| crystal | space group | system | theory | median mean free path of heat-carrying phonons [nm] | median velocity of the phonons responsible for heat conduction [km s⁻¹] | median τ of heat-carrying phonons [ps] |
|---|---|---|---|---|---|---|
| Ca2MgWO6 | P21/c | at 300 K | r2SCAN | 36 | 3.3 | 9.9 |
| NiSiF₆ | R3̄, rhombohedral | at T = 300 K | r2SCAN+U | 36 | 3.6 | 9.5 |
| CsTbCdSe3 | Cmcm | at 600 K | r2SCAN+rVV10 | 5.4 | 1.5 | 4.1 |
| LaAs₂ | P2₁/c, monoclinic | at T = 600 K | r2SCAN+rVV10 | 18 | 2.2 | 7.5 |
| K₆MnTe₄ | P6₃mc, hexagonal | at T = 300 K | r2SCAN+rVV10 | 21 | 1.4 | 12 |
| CaZn₂N₂ | P3̄m1, trigonal | at T = 600 K | r2SCAN | 17 | 3.7 | 4.0 |
| ordered Ba₀.₅Sr₀.₅Si₂ | Pnma, orthorhombic | at T = 300 K | r2SCAN | 21 | 2.4 | 8.5 |
| ordered InAs₀.₈₇₅P₀.₁₂₅ | F4̄3m, cubic | at T = 600 K | r2SCAN+rVV10 | 200 | 2.3 | 110 |
| α-Gd₂Si₂O₇ | - | at T = 300 K | r2SCAN | 8.9 | 2.2 | 4.0 |
| Eu3(BO3)2 | C2/c | at 600 K | r2SCAN | 12 | 2.1 | 4.7 |
| BaV₃O₈ | P1̄, triclinic | at T = 300 K | r2SCAN+U | 13 | 2.5 | 5.5 |
| Cu3Mg2SbO6 | R-3c | at 300 K | r2SCAN | 65 | 2.9 | 18 |
| L12 FeNi₃ | Pm3̄m, cubic | at T = 600 K | r2SCAN | 8.4 | 2.6 | 3.2 |
| CaLa₂Se₄ | P2/m, monoclinic | at T = 600 K | r2SCAN+rVV10 | 11 | 1.8 | 6.1 |
| CuPt-ordered InGaP2 | R3m | at 300 K | r2SCAN | 330 | 2.5 | 130 |
| Mg7SiN6 | Ibam | at 600 K | r2SCAN | 20 | 5.1 | 3.2 |
| pyrite-type MgF₂ | - | at T = 600 K | r2SCAN | 3.4 | 3.3 | 1.2 |
| Na₄BiIn₃S₈ | R3̄m, rhombohedral | at T = 300 K | r2SCAN | 17 | 2.3 | 6.7 |
| alpha-NbO(PO₄) | - | at T = 600 K | r2SCAN | 8.0 | 3.5 | 2.3 |
| InSnTe | R-3m | at 300 K | r2SCAN+rVV10 | 79 | 1.5 | 50 |
| Ba₂WO₃F₄ | Cc, monoclinic | at T = 300 K | r2SCAN | 9.7 | 2.1 | 4.8 |
| BaSm₂O₄ | Pnma, orthorhombic | at T = 600 K | r2SCAN | 11 | 2.4 | 4.3 |
| AgCrP₂Se₆ | C2, monoclinic | at T = 300 K | r2SCAN+rVV10 | 50 | 2.0 | 18 |
| ScAlIrO₆ | P3̄1c, trigonal | at T = 600 K | r2SCAN | 23 | 3.3 | 5.6 |